Computed values

Calculations on cubic aluminium arsenide in No. 216 (under a constant hydrostatic pressure of 8 GPa, in tension along [100], other stresses relaxed, stress and strain counted from the hydrostatic state) with r²SCAN (remark: past the first instability in r2SCAN) yield a shortest Al–As bond length at peak stress among bonds present in the unstrained crystal of 2.54 Å and a length of the longest original Al–As bond at the stress maximum of 2.54 Å.